Calculated properties

DyPdPb [P-62m, #189] was studied in DFT (r2SCAN), where its vibrational Helmholtz energy A_vib at 50 K equals 16 meV atom⁻¹, its vibrational Helmholtz energy A_vib at 100 K equals 8 meV atom⁻¹, its vibrational Helmholtz energy A_vib at 200 K equals -23 meV atom⁻¹, its vibrational Helmholtz energy A_vib at 298 K equals -65 meV atom⁻¹, its vibrational Helmholtz energy A_vib at 600 K equals -241 meV atom⁻¹ and its vibrational Helmholtz energy A_vib at 1000 K equals -534 meV atom⁻¹.
Within r²SCAN+rVV10, Tl4SiS4 [Cc] is found to have a root-mean-square displacement of thallium atoms along a at 298 K of 0.192 Å, a root-mean-square displacement of thallium atoms along b at 298 K of 0.180 Å, an rms displacement of Tl along c at 298 K of 0.200 Å, a root-mean-square displacement of silicon atoms along a at 298 K of 0.140 Å, a root-mean-square displacement of silicon atoms along b at 298 K of 0.145 Å and an rms displacement of Si along c at 298 K of 0.131 Å.
La2ZnMnO6 [C2/m, #12] was studied in r²SCAN+U and HSE06, where its frequency of the strongest IR mode equals 423 cm^-1, its highest infrared intensity among the vibrational modes equals 1209 km/mol, its IR intensity summed over all modes equals 9755 km/mol and its wavenumber of the highest-lying longitudinal polar phonon equals 698 cm^-1.
Within DFT (r2SCAN), MnP-type palladium monogermanide [Pnma, #62] is found to have an average phonon frequency of the Pd atoms of 129 cm^-1 and an average phonon frequency of the Ge atoms of 163 cm^-1.